[r²SCAN+rVV10] tetragonal Sc2MoMn (space group P4mm, no. 99): volume = 17.8 Å³/atom
[LDA (VWN)] rhombohedral AgSb2Te4 (space group R-3m, no. 166): electronic DOS in a window of about ±0.2 eV centered on the Fermi energy = 0.480 states/eV per atom
[optPBE-vdW] Ta2CoAl3 (space group P63/mmc), neutral O interstitial, 36-atom cell: electronic DOS in a window of about ±0.4 eV centered on the Fermi energy = 0.646 states/eV per atom
[GGA-PBEsol] hexagonal Ta4ZnGaC2 (space group P-6m2, no. 187), Cd_Ga, sublattice concentration 1/4: electronic DOS in a window of about ±0.4 eV centered on the Fermi energy = 0.346 states/eV per atom
[r²SCAN] tetragonal CoNi4 (space group I4/m, no. 87), (001) surface plane, slab thickness = 6.9 Å: mean nearest-neighbour distance = 2.403 angstrom, slab thickness between the outermost nuclei = 5.199 angstrom, shortest interatomic distance d_min = 2.395 angstrom
[SevenNet-0 (machine-learned potential)] tetragonal IrRhNi2 (space group I-4m2, no. 119), (100) surface plane, slab thickness = 5.4 Å: surface formation energy = 2.27 J/m^2
[r²SCAN] tetragonal KAuTe2 (space group P4/mbm, no. 127), (100) surface plane, slab thickness = 12.1 Å: CBM depth below vacuum = 4.29 eV
[r²SCAN] tetragonal NbRuPt2 (space group P4/mmm, no. 123), Cu_Pt, 6.25% Cu substitution: electronic DOS in a window of about ±0.4 eV centered on the Fermi energy = 0.526 states/eV per atom
[HSE] cubic Rb3RhH6 (space group Fm-3m, no. 225), Cs_Rb (6-fold site), sublattice concentration 1/12: computed width of the largest electronic gap close to EF = 4.437 eV, computed ε(lowest unoccupied) − ε(highest occupied) = 4.437 eV
[r²SCAN] tetragonal Ru2PtNiAl4 (space group P4mm, no. 99), (110) surface plane, slab thickness = 6.4 Å: mean nearest-neighbour distance = 2.504 angstrom, slab thickness between the outermost nuclei = 4.467 angstrom, shortest interatomic distance d_min = 2.370 angstrom
[r²SCAN] orthorhombic CaIrZn2 (space group Cmcm, no. 63): density = 7.959 g/cm³, mean nearest-neighbour distance = 2.637 angstrom, a-axis lattice constant = 4.171 angstrom, b-axis length = 10.25 angstrom, c-axis lattice parameter = 7.087 angstrom, Ir–neighbour distance averaged over the 9 closest atoms = 2.704 angstrom
[rev-vdW-DF2] monoclinic Ba2SrCaTe4 (space group P2/m, no. 10) (remark: doubtful: it includes the strain energy of another functional's geometry): ΔHf = -1.78 eV per atom